Calculated properties

a mean-field microkinetic model on RPBE//rev-vdW-DF2 (worse than guessing on published processes) predicts that tungsten thermal ALD on the W(110) surface by alternating W(C6H6)2 and O2 pulses (doses: 10 Pa for 2 s then 100 Pa for 10 s, with 5 s purges) (remark: this model missed its lab check; the growth of metal is probably false, as such processes give oxides; the model has no sink for the precursor's carbon, so any that stays limits growth; saturation is unsure, as dense layers rebuild the surface; no growth of W, with solid WO3 favoured; that may be false, as this functional puts deposition too far uphill) has a net W gain per ALD cycle at a substrate temperature of 100 °C of 0.00 atoms/nm² and a net W gain per ALD cycle at a substrate temperature of 200 °C of 0.00 atoms/nm².